According to Boltzmann equation in r2SCAN+rVV10, with S's mass set to 79, MgIn₂Se₂S₂ (R-3m, No. 166) (temperature: 300, grain: 50, mass of: S, mass: 79.0) has a mean lattice thermal conductivity in grains of 50 nm at 300 K by the Boltzmann equation in r2SCAN, with one element's mass changed of 3.23 W/(m K).